With DFT (PBEsol), we obtain for BST50 (BaSrTi2O6) in Fm-3m, #225 a formation energy of -3.2 eV per atom.